Simulation summary

Q: What does r²SCAN+rVV10 give for calcium lead telluride (CaPbTe2) in I4_1/amd?
A: The ΔEf is -1.19 eV/atom.

Task: estimate the r2SCAN meta-GGA result for olivine-type Ca2SiS4.
Answer: density ρ 2.27 g cm⁻³, decomposition energy (negative if stable) -40 meV atom⁻¹ and cohesion energy 4.72 eV/atom

Q: What does r2SCAN meta-GGA give for a (10-14)-oriented surface of KBa intermetallic in R-3m?
A: The surface energy is 0.21 J/m².

Task: estimate the r²SCAN, against HSE06's band edges result for W on Ta's site in Li4Ta3NbO12 in R3.
Answer: donor ionisation energy (EC − ED) 0.96 eV, acceptor level above the VBM 4.34 eV and ionisation energy of the defect's deepest level with respect to the closer band edge 0.96 eV